* the reaction TiI4* → TiI3* + I* on Si-terminated C54-TiSi2(111) precovered with 17.6 H per nm², 1.36 nm² cell: rev-vdW-DF2 (remark: the layer has a lower arrangement that the search missed; the saddle has no imaginary mode on a rigid slab; the surface itself rearranges; the layer rearranges into a lower form than its reference; the search may have missed a lower arrangement of the layer; may include a further rebuilding of the surface) Ti-I distance in the transition state (breaking bond) 3.27 Å, net Bader charge on the adsorbate in the transition state -0.06 e, zero-point correction to the forward barrier -0.01 eV